Within PBEsol, TiWMo4Cr2C8 (Fmm2) is found to have a ΔE<sub>f</sub> of -0.14 eV atom⁻¹.

Within SevenNet-0 (machine-learned potential), ZrPdNiSn (F-43m) is found to have a softest optical mode frequency at q = 0 (negative if unstable) of 48.20 cm-1.

Na substituting for Al in Pt3Al (Pm-3m) (1 in 8) was studied in r²SCAN+D3(BJ), where its ΔE<sub>sub</sub> equals 2.33 eV.

Within HSEsol, Cl substituting for I (1-fold site) in AgTl2I3 (R-3) (1 in 18) is found to have a calculated largest energy gap near the Fermi level of 2.951 eV and a calculated occupied-unoccupied gap of 2.951 eV.